Calculated properties

Cs2HOCl [P21/m]; DFT-PBEsol; volume per atom 27.4 Å³/atom
CaGa2SiP3N [Cm]; DFT-HSE06; computed bandgap energy 1.19 eV
ScV5 [Cmmm], on the lattice of ScMo5; WC; density of states within about 0.2 eV of the Fermi energy 1.602 states/eV per atom
Y2IrAgC (yttrium iridium silver carbide) [P4/mmm]; PET-OMat-S (machine-learned potential); formation energy per atom -0.58 eV atom⁻¹
ZnNb2B6 (zinc niobium boride) [P6/mmm]; PET-OMat-S (machine-learned potential); elastic constant C44 118.4 GPa; polycrystalline Poisson's ratio ν (Hill average) 0.253; speed of sound (longitudinal, polycrystalline) 8.167 km/s; aggregate shear-wave velocity VS 4.696 km/s; Debye temperature from elastic constants 738.8 K
Hg2Zn3S2Te3 [Imm2], +2% uniaxial strain along [100], other dimensions held; DFT-r2SCAN; avg. NN distance rNN 2.574 Å; minimum distance from Te to its nearest neighbors 2.633 Å; distance from Te to its farthest first-shell neighbor 2.816 Å
V2Cu2C [R-3m]; DFT-PBEsol; lowest zone-centre optic mode frequency (negative when imaginary) 101.1 cm⁻¹
ordered In0.5Ga0.5P0.5As0.5 [P3m1]; DFT-HSE06; volume per atom 24.3 Å³/atom